DFT results

Ag$_2$Cu$_2$Al$_3$ (I4mm, No. 107) ((001) biaxial strain, ε = -0.5%) was studied in GGA-PBEsol, where its electronic density of states near the Fermi level (within about 0.2 eV) equals 0.205 states/eV per atom, its E(ε) − E(0) equals 0.232 meV/atom and its mean in-plane stress σ$_∥$ (positive = tensile) equals -0.473 GPa.
Within r²SCAN, Ta2AsP (Imm2) (-3% biaxial strain in the (001) plane, other dimensions held) is found to have an electronic density of states near the Fermi level (within about 0.2 eV) of 0.114 states/eV per atom, an E(ε) − E(0) of 50.84 meV/atom and a mean in-plane stress σ$_∥$ (positive = tensile) of -17.47 GPa.
Within GGA-PBE, RhCu$_2$Al (P4/mmm, No. 123) is found to have an electronic density of states near the Fermi level (within about 0.2 eV) of 0.252 states/eV per atom and a ⟨v$_F$⟩ of 6.276 10⁵ m/s.
Within MS2, FeRu (Pm$\bar{3}$m, No. 221) is found to have an electronic density of states near the Fermi level (within about 0.2 eV) of 0.983 states/eV per atom, a ⟨v$_F$⟩ of 4.892 10⁵ m/s, a spin polarisation of the electronic states near the Fermi level of -19.01 % and a maximum site-projected spin moment of 2.259 μ_B.
rock-salt titanium(III) nitride (Fm$\bar{3}$m, No. 225) ((110) biaxial strain, ε = -1.5%) was studied in RPBE, where its electronic density of states near the Fermi level (within about 0.2 eV) equals 0.412 states/eV per atom and its ⟨v$_F$⟩ equals 7.141 10⁵ m/s.
PbSiBi$_2$ (R3m, No. 160) (fixed PbSiSb$_2$ cell) was studied in DFT-LDA, where its electronic density of states near the Fermi level (within about 0.2 eV) equals 0.428 states/eV per atom and its ⟨v$_F$⟩ equals 6.274 10⁵ m/s.
Within GGA-PBEsol, YMg3Si2 (P6/mmm) (at 1.5 GPa) is found to have an electronic density of states near the Fermi level (within about 0.2 eV) of 0.447 states/eV per atom.
Within r²SCAN, In2AlBi3 (P3m1, #156) (remark: doubtful) is found to have an electronic density of states near the Fermi level (within about 0.2 eV) of 0.026 states/eV per atom.
Within WC, FeMn (Pm$\bar{3}$m, No. 221) is found to have an electronic density of states near the Fermi level (within about 0.2 eV) of 1.235 states/eV per atom, a ⟨v$_F$⟩ of 2.936 10⁵ m/s, a spin polarisation of the electronic states near the Fermi level of 49.29 % and a maximum site-projected spin moment of 1.813 μ_B.
TiWO$_5$ (Amm2, No. 38) (ε_[010] = +1.6%, uniaxial) was studied in LAK, where its electronic density of states near the Fermi level (within about 0.2 eV) equals 0.051 states/eV per atom.
Hf$_2$VPtSi$_4$ (Pm, No. 6) (ε_[100] = +1%, uniaxial) was studied in r²SCAN, where its electronic density of states near the Fermi level (within about 0.2 eV) equals 0.486 states/eV per atom, its E(ε) − E(0) equals 0.649 meV/atom and its axial stress under uniaxial loading (tensile positive) equals 1.368 GPa.
Within r²SCAN, Pt2Pd2GeSi3 (Pm) (-2.4% biaxial strain in the (001) plane, other dimensions held) is found to have an electronic density of states near the Fermi level (within about 0.2 eV) of 0.250 states/eV per atom.
Within GGA-PBE, TiTaO$_4$ (P$\bar{4}$m2, No. 115) is found to have an electronic density of states near the Fermi level (within about 0.2 eV) of 0.706 states/eV per atom, a spin polarisation of the electronic states near the Fermi level of 82.49 % and a maximum site-projected spin moment of 0.675 μ_B.
Within r²SCAN, a 2D form of iron monosulfide (FeS) (+0.75% in-plane uniaxial strain perpendicular to the shortest lattice vector) is found to have an electronic density of states near the Fermi level (within about 0.2 eV) of 0.448 states/eV per atom.
Fe$_3$NiB$_4$ (Cm, No. 8) was studied in GGA-PBEsol, where its electronic density of states near the Fermi level (within about 0.2 eV) equals 0.653 states/eV per atom, its spin polarisation of the electronic states near the Fermi level equals -30.96 % and its maximum site-projected spin moment equals 1.035 μ_B.
TiTa$_3$NbC$_5$ (R3m, No. 160) (ε_[0001] = -1%, uniaxial) was studied in GGA-PBEsol, where its electronic density of states near the Fermi level (within about 0.2 eV) equals 0.290 states/eV per atom, its E(ε) − E(0) equals 1.600 meV/atom and its axial stress under uniaxial loading (tensile positive) equals -4.664 GPa.
Within GGA-PBEsol, Ba3Al2Si2 (Immm) (-1.5% biaxial strain in the (100) plane) is found to have an electronic density of states near the Fermi level (within about 0.2 eV) of 0.535 states/eV per atom, an E(ε) − E(0) of 3.737 meV/atom and a mean in-plane stress σ$_∥$ (positive = tensile) of -1.290 GPa.
Within revPBE, bcc elemental magnesium is found to have an electronic density of states near the Fermi level (within about 0.2 eV) of 0.422 states/eV per atom.
VNbO4 (Cmmm) (+3% biaxial strain in the (001) plane) was studied in r²SCAN, where its electronic density of states near the Fermi level (within about 0.2 eV) equals 0.321 states/eV per atom, its spin polarisation of the electronic states near the Fermi level equals 93.19 %, its maximum site-projected spin moment equals 1.787 μ_B, its E(ε) − E(0) equals 24.86 meV/atom and its mean in-plane stress σ$_∥$ (positive = tensile) equals 10.85 GPa.
Al$_3$RhN (Pm$\bar{3}$m, No. 221) (fixed Fe$_3$RhN cell) was studied in GGA-PBEsol, where its electronic density of states near the Fermi level (within about 0.2 eV) equals 0.275 states/eV per atom.
Cu$_2$Bi$_2$PNCl$_2$ (R3m, No. 160) (1.5 GPa) was studied in rVV10, where its electronic density of states near the Fermi level (within about 0.2 eV) equals 0.657 states/eV per atom.
Within r²SCAN, MnFe$_2$Co (P2/m, No. 10) ((001) biaxial strain, ε = +1%) is found to have an electronic density of states near the Fermi level (within about 0.2 eV) of 0.543 states/eV per atom, a ⟨v$_F$⟩ of 3.767 10⁵ m/s, a spin polarisation of the electronic states near the Fermi level of -40.83 % and a maximum site-projected spin moment of 3.245 μ_B.
Within GGA-PBE, TiNbCo6 (P4/mmm) (+2% uniaxial strain along [001]) is found to have an electronic density of states near the Fermi level (within about 0.2 eV) of 1.056 states/eV per atom.
Within DFT-LDA, Ru$_2$CoNi (P4/mmm, No. 123) (fixed Fe$_2$CoNi cell) is found to have an electronic density of states near the Fermi level (within about 0.2 eV) of 1.514 states/eV per atom, a spin polarisation of the electronic states near the Fermi level of -31.14 % and a maximum site-projected spin moment of 0.626 μ_B.